Simulation summary

formula, symmetry, case, theory, result, lab value
cubic ZnMnFe₄O₈, F4̄3m, -, spin-polarised G₀W₀@r2SCAN (with PBEsol+U's spin-orbit coupling added), "conduction band edge spin splitting (r2SCAN+G0W0 with SOC) 1.79 eV; Eg (r²SCAN+G₀W₀+SOC) 1.68 eV; energy of the lowest unoccupied d level above the conduction band minimum (G0W0 on r2SCAN, with SOC) 0.00 eV", -
tetragonal TiRuO₄, I4₁/a, -, r2SCAN+U, maximum altermagnetic splitting ΔE_max 0.46 eV; avg. altermagnetic splitting ΔE_avg 0.101 eV; energy by which the lowest altermagnetic ordering is favored over its best non-AM competitor 64.2 meV per magnetic atom, -
orthorhombic LuCrB₄, Cmmm, non-spin-polarized, DFT-PBE, average volume per atom 9.4 Å3/atom, -
monoclinic MnFeCo₃, P2/m, -, DFT-r2SCAN, heat of formation -0.19 eV atom⁻¹, -
tetragonal Zr₄Ru₅Rh₂As₆, I4̄m2, -, DFT-PBE, density 9.20 g/cc; energy of cohesion 5.88 eV atom⁻¹; Fermi-level density of states 0.37 per eV per atom, -
orthorhombic metaboric acid (HBO₂), P2₁2₁2₁, wavelength: 1064, "crystal optics for second-harmonic generation (r2SCAN's bands, shifted to HSE06's gap)", optical birefringence at 1064 nm 0.078; minimum phase-matchable second-harmonic wavelength λSH 169 nm, -
trigonal manganese telluride (MnTe), P3̄m1, -, DFT-r2SCAN, heat of formation -0.59 eV atom⁻¹, "MnTe (P63/mmc): formation enthalpy -26.6 kcal/mol (298 K, calorimetry)"
MnVO₃-I, -, -, DFT-r2SCAN, maximum local magnetic moment 3.91 μB; magnetisation μ0M 0.00 T; magnetic energy difference ΔE = E_other − EFM (lowest-energy other order) -12 meV per magnetic atom, -